Simulation summary

Formula, Symmetry, System, Method, Remark, Shortest Zn-Se bond (at the core) [Å], Longest Zn-Se bond (at the core) [Å]
zinc monoselenide, F-43m, "undissociated screw dislocation, Burgers vector 1/2⟨110⟩, line along ⟨110⟩, core structure: shuffle set, in the middle of a six-membered ring, dipole array with cores 20 Å apart", r²SCAN, not checked against measurements, 2.39, 2.68